DFT (PBEsol) run on alpha-Al2O3 [R-3c], Br migration by the interstitial mechanism, path: the lowest for long-range travel, charge +1 (remark: a rival form or path lies close; not checked against measurements) finished: migration volume (positive if pressure raises the barrier) = -1.1 Å³, strain derivative of the migration barrier for biaxial strain in the (001) plane (tensile positive) = 202 meV/%, (∂E_m/∂ε)_min over orientations, uniaxial stress along [100], tension positive = 1 meV/%, highest change in migration barrier per unit tensile strain over all orientations, uniaxial stress along [100] = 205 meV/%